First-principles data

- Nb₄Au [Fmmm, No. 69]: r²SCAN (remark: with spin-orbit coupling) energy above competing phases 47 meV/atom
- TiSnO4 [Cmmm]: r²SCAN density 5.67 g/cm³, energy above competing phases 25 meV/atom, cohesive energy 5.79 eV/atom